Formula & Space group & System & Theory & Remark & Result & experimental value \\
\hline
orthorhombic boron nitride & Fmm2 & atomically thin sheet, layer count 3 & optB88-vdW & - & CBM depth below vacuum 2.02 eV & BN (cubic, F-43m): electron affinity = -0.3 eV \\
rhombohedral RhPd & R3̄m & (101̄1) surface plane, d_slab = 7.0 Å & PBEsol & - & surface formation energy 2.19 J/m² & - \\
hexagonal LiZn₃ & P6₃/mmc & (0001) surface plane, d_slab = 4.4 Å & PBE & - & WF 3.79 eV & - \\
tetragonal Sr₂TiNbO₆ & P4/mmm & - & PBEsol & - & cell volume per atom 12.4 Å³ per atom & - \\
orthorhombic In₂Al₅GaAs₈ & Imm2 & - & SCAN & doubtful: it includes the strain energy of another functional's geometry & formation energy from the elements -0.49 eV atom⁻¹ & - \\
monoclinic Au₃CuSn₄ & P2/m & Ga replacing Au (site 1 of 3), 8.33% Ga doping & PBEsol & doubtful: the k-mesh, or the interpolation on it, may be too coarse & density of electronic states g(E) within roughly 0.4 eV on either side of the Fermi level 0.360 states/eV per atom & - \\
tetragonal Hf₄TiN₅ & I4/mmm & - & r2SCAN & - & density of electronic states g(E) within roughly 0.4 eV on either side of the Fermi level 0.327 states/eV per atom & - \\
orthorhombic CsKTe₃ & Cmc2₁ & (110) surface plane, d_slab = 6.9 Å & PW91 & - & computed smallest direct gap 1.095 eV & - \\